Calculated properties

Crystal & Space group & System & Functional & Remark & Maximum zone-center phonon frequency (no LO-TO splitting) [cm-1] \\
\hline
Ag3AsSe4 & P-43m, no. 215 & -0.8% biaxial strain in the (111) plane & r²SCAN & without LO-TO splitting & 236 \\